Computed values

Compound & Space group & Case & Functional & Remark & Result \\
\hline
gallium(III) arsenide & - & Pd on the Ga site (Pd_Ga), charge -1, spin 1, about C3v symmetry, nucleus: As with 3 Ga at 2.42 to 2.45 Å and 1 Pd at 2.44 Å, 2.44 Å from the atom with the most spin, mean of 3 alike & PBEsol on HSE06 geometries & the ground state is unsure; sensitive to the k-mesh; the isotropic part lacks core polarization; in a test radical the isotropic part was over 25% off the all-electron value & isotropic ⁷⁵As hyperfine coupling a 110 MHz; axial ⁷⁵As hyperfine coupling b (A∥ = a + 2b) 28.3 MHz \\
a free-standing (010) film of 6 cation layers cut from polar orthorhombic (Pca21) ZrO2 & - & polar axis c, 2×1 cell, bare, doped with 2 La for Zr and 1 O vacancy per 54 Å² cell, dopants in the middle layers & one-shot HSE06 on r2SCAN+rVV10 orbitals and geometries & not checked against measurements; the doped film is only metastable; the k-mesh can miss a band edge & ionisation energy (face with the higher vacuum level) 8.77 eV; ionisation energy (face with the lower vacuum level) 8.12 eV; electron affinity (face with the higher vacuum level) 4.33 eV; electron affinity (face with the lower vacuum level) 3.68 eV; calculated band gap (counting any surface states) 4.44 eV \\
zinc(II) oxide & - & complex of a missing O atom and Na on the Zn site (V_O–Na_Zn), charge +1, C1 but nearly Cs symmetry, atom: the defect's Na, with 3 O as neighbours & RPBE at r2SCAN's lattice & - & single-atom (Einstein) wavenumber (stiffest axis, with all other atoms held) 274 cm-1 \\
amorphous InGaZnO4 (cooled at 3 K/ps) & - & O atom (neighbours Zn at 1.96 Å (which has 5 O), Zn at 1.99 Å (4 O), Zn at 2.00 Å (4 O), In at 2.21 Å (6 O)), defect-free, quenched sample 6 & r²SCAN & not checked against measurements; a learned potential made the glass & initial-state O 1s binding-energy shift (relative to its element's mean in the defect-free film) -0.25 eV \\
pristine Rh(111) & - & N atom (in C4H10NSi; bonded to 2 C and Si) of reacted SiH3(NEt2) (split into C4H10NSi (on Rh) and 3 × H (on Rh)), at a coverage of 1.01/nm² & r2SCAN ΔSCF on r2SCAN+rVV10 geometries & its lab check passed, but had no case like this; other products may be lower & core-level N 1s binding energy (from the Fermi level, calibrated to one measured line) 398.06 eV \\
pristine GaN(10-10) & - & surface N atom (bonded to 3 Ga, and to Ti of the adsorbate; 0.1 Å below the adsorbate-free surface's top heavy atom; one of 2 alike) beside intact adsorbed TiCl4, at a coverage of 1.01/nm² & r2SCAN+rVV10 & partly dissociated, with a bond stretched by over 18% & shortest bond length N-Ga 1.94 Å; longest bond length N-Ga 2.01 Å; bond length N-Ti (to the adsorbate) 1.95 Å \\
isolated Pd adatom on Cl-terminated Si(100)-(2×1) (one Cl per dimer atom) & - & - & HSE06+D3(BJ)//r2SCAN+rVV10 & the same calculation in r2SCAN+rVV10 missed its lab check on metal adatoms; the adatom is metastable, as it's lower once it enters or rearranges the surface & adsorption energy from the free atom (negative if bound) -3.506 eV \\
OH-terminated amorphous SiO2 (4.1 OH nm⁻²) & - & reaction O-H* + O-Al(OH)2* → (O)2Al(OH)* + H2O (condensation; following O-H* + AlMe3 → O-AlMe2* + CH4 and then O-AlMe2* + H2O → O-AlMe(OH)* + CH4 and then O-AlMe(OH)* + H2O → O-Al(OH)2* + CH4; the grafted Al is bonded to one O and one OH of the surface), computational cell spanning 1.45 nm^2 & transition-state theory on rev-vdW-DF2//r2SCAN+rVV10 & not checked against measurements; one patch of a glass that a learned potential made; the products lie above the transition state & log10 of the rate constant of crossing the barrier in s⁻¹ (100 °C) 5.7; log10 of the rate constant of crossing the barrier in s⁻¹ (200 °C) 7.1; log10 of the rate constant of crossing the barrier in s⁻¹ (300 °C) 8.0; log10 of the rate constant of crossing the barrier in s⁻¹ (400 °C) 8.7 \\
HZO & #7 & La on the Zr site (La_Zr), polar orthorhombic phase, Hf and Zr in alternate (001) planes, charge +1, spin 1, about C1 symmetry, nucleus: Zr with 7 O at 2.02 to 2.28 Å, 7.23 Å from the atom with the most spin & HSE & a lower, rearranged state exists; the defect's images may have set the spin's place; the isotropic part is numerically unsure by about 3 MHz; the isotropic part lacks core polarization & principal ⁹¹Zr hyperfine value (smallest in size) 7.41 MHz; principal ⁹¹Zr hyperfine value (middle in size) 8.38 MHz; principal ⁹¹Zr hyperfine value (largest in size) 8.94 MHz \\
an O vacancy with added 2 H near the interface of amorphous HfO2 on amorphous SiO2 & - & 1.2 Å into the amorphous HfO2 from interface 1 & HSE & one site in one model & net spin moment (charge state 0) 0.00 μB \\
amorphous SiO2 containing one OH for every six silicon atoms (simulated as Si36O75H6) & - & reaction Si-O + H2S → Si-SH + H-O of one molecule with one Si-O bond, for cleavage of one 1.63 Å bond selected for a low transition-state energy, where the attacked Si has 4 O neighbors and the departing O has 2 Si neighbors, with an Si–O–Si angle of 136° & transition-state theory on r2SCAN+rVV10 & not checked against measurements; the glass is a bond-switching model; no tunnelling or back reaction & log10 of the prefactor in s⁻¹ (including the zero-point term, 25 °C) 14.0; log10 of the rate constant in s⁻¹ (once the molecule is beside the bond, 400 °C) 3.0; log10 of the rate per bond in s⁻¹ (in equilibrium with the gas at 1 bar, 400 °C) -2.0; log10 of the prefactor in s⁻¹ (including the zero-point term, 400 °C) 13.2; log10 of the rate constant in s⁻¹ (once the molecule is beside the bond, 900 °C) 7.1; log10 of the rate per bond in s⁻¹ (in equilibrium with the gas at 1 bar, 900 °C) 1.3 \\
monoclinic ZrO2(-111), bare & - & reaction SiH3(NiPr2) → SiH3* + NiPr2* (dissociative adsorption), computational cell spanning 1.33 nm^2 & RPBE//r2SCAN+rVV10 & not checked against measurements & adsorption energy before reaction (negative if bound) 1.02 eV; reaction energy (from the separated reactants to the product) 1.01 eV; reaction energy (from the separated reactants to the product, at the best site found) 0.37 eV \\